Calculations on BaSrPd2Si2Ge4 (space group Amm2) with TPSS yield a DOS near EF (about ±0.4 eV) of 0.353 states/eV per atom.
With PBEsol, we obtain for Ti2TaMoNb2C6 (space group C2) (-0.5% biaxial strain in the (001) plane) a DOS near EF (about ±0.4 eV) of 0.339 states/eV per atom, a strain energy Es of 1.026 meV per atom and an average in-plane normal stress (+ tensile, − compressive) of -3.192 GPa.